Simulation summary

When La2PdCuAl4 (space group Amm2) is calculated with r2SCAN+SOC, the volume is 21 Å³ per atom.

When trigonal TiMo3S5Te3 (space group P3m1) is calculated with HSEsol+SOC, the density of states within about 0.4 eV of the Fermi level is 0.164 states/eV per atom.

We ran r2SCAN+D3(BJ) on ZrTaSnS6 (space group P3m1) and found that its density of states within about 0.2 eV of the Fermi level is 0.277 states/eV per atom.

We ran mBEEF on tetragonal ScLa (space group P4/nmm) (remark: doubtful) and found that its mean Fermi velocity is 2.150 10⁵ m/s.

When trigonal Hf2Nb4CN5 (space group P3m1) is calculated with DFT-PBEsol, the volume is 11 Å³ per atom.

When BaPdIn (space group P-6m2) is calculated with SG4, the resistivity times mean free path, ρλ (in the basal plane) is 14.82 10⁻¹⁶ Ω m² and the resistivity times mean free path, ρλ (along c) is 18.66 10⁻¹⁶ Ω m².

We ran WC on tetragonal MgHgSe2 (space group P-4m2) and found that its lowest optical phonon at the zone centre (negative if imaginary) is 35.57 cm⁻¹.

When Pb3Cd2S3Te2 (space group R3m) is calculated with MACE-MPA-0 (machine-learned potential), the shear modulus (Hill average) is 9.56 GPa, the Young's modulus (Hill average) is 26.91 GPa, the elastic constant C11 is 57.30 GPa, the elastic constant C12 is 48.70 GPa, the elastic constant C13 is 38.13 GPa and the elastic constant C33 is 69.39 GPa.

When tetragonal AuGaTe2 (space group I-42d) is calculated with optB88-vdW, the energy of formation is -0.2 eV per atom.

We ran DFT (LDA) on orthorhombic PbSi7C2Ge6 (space group Imm2) (+0.8% uniaxial strain along [001]) and found that its volume is 18 Å³ per atom.

When triclinic CaZrPbO5 (space group P-1) (+2.4% uniaxial strain along [100]) is calculated with DFT-r2SCAN, the lattice constant a is 5.657 Å, the lattice constant b is 6.307 Å, the lattice constant c is 7.570 Å, the density is 6.082 g/cm³, the mean distance to the nearest neighbour is 2.115 Å and the shortest distance from Pb to its first shell of neighbours is 2.077 Å.

When orthorhombic BeCd3SeTe3 (space group Amm2) is calculated with DFT-PBEsol, the hole mass (harmonic mean over directions) is 0.196 m_e, the shear modulus (Hill average) is 18.02 GPa, the Young's modulus (Hill average) is 47.97 GPa, the highest zone-centre vibration of the computed cell is 440.9 cm⁻¹, the Poisson's ratio (Hill average) is 0.331 and the longitudinal speed of sound in a polycrystal is 3.532 km/s.